{"formula": "reaction H2* + O* → OH* + H* on Ru(0001) precovered with 7.9 O per nm²", "case": "lateral cell area: 1.02 nm²", "xc": "RPBE//rev-vdW-DF2", "activation energy relative to the separately adsorbed reactants [eV]": 0.76, "reverse activation barrier from the separately adsorbed products [eV]": 0.93, "TS energy shift, covered minus clean surface, gas-referenced [eV]": 0.75}